Computed values

## Zr5AgPb3 (P63/mcm)
DFT-r2SCAN results
interband ε_2 at 3 eV: 14
interband ε_2 at 5 eV: 13

## NiCr2Ti3(PO4)6 (P1)
r2SCAN+U results
m(Ni): 1.73 Bohr magnetons

## Zr3Ru4Al (R-3m)
DFT-r2SCAN results
n(Zr 4d) per atom summed over filled states: 2.9
Zr 4d-band center vs. E_F (occupied states): -2.65 eV
n(Ru 4d) per atom summed over filled states: 7.4
Ru 4d-band center vs. E_F (occupied states): -2.30 eV
n(Al 3p) per atom summed over filled states: 2.1
Al 3p-band center vs. E_F (occupied states): -3.22 eV

## Sc2TiPt2In3 (Amm2)
DFT-r2SCAN results
d_NN(Ti–Pt): 2.70 Å
d_NN(Sc–Pt): 2.78 Å
d_NN(Pt–In): 2.86 Å

## Ba6Mg23 (Fm-3m)
DFT-r2SCAN results
bulk modulus: 25.8 GPa

## ordered CoIn0.2Ga0.8 (P4/mmm)
DFT-r2SCAN results
enthalpy of formation: -0.10 eV atom⁻¹

## La5Cu (P4/mmm)
DFT-r2SCAN results
enthalpy of formation: -0.05 eV atom⁻¹

## C21H17N (P-1)
DFT-HSE06 results
theoretical band gap: 2.84 eV

## TiGeTe (P4/nmm)
r2SCAN+rVV10 results
shear modulus: 40.8 GPa
Young modulus: 97.0 GPa
Poisson's ratio: 0.19
crystal density: 6.62 g/cc
bulk modulus: 33.6 GPa
universal elastic anisotropy (A_U): 3.8

## CH6N6O5 (P-1)
r2SCAN+rVV10 results
m_h at 14° to the (100) plane normal: 8.5 m0
hole effective mass m_h* at 26° to the [11−1] axis: 15 m0
m_h at 5° to [001]: 23 m0

## CoO2H (R-3m)
r2SCAN+U results
density of states effective mass for electrons: 4.5 m0
N_c at 300 K: 2.4e+20 per cm³
energy of the next conduction band above the lowest one: 0.88 eV
hole effective mass: 2.9 m0
valence band DOS mass: 9.7 m0
valence band effective density of states N_v at 300 K: 7.6e+20 per cm³

## CsLiUBr6 (P-31c)
r2SCAN+U results
energy above the convex hull: 27 meV atom⁻¹
crystal density: 3.89 g/cc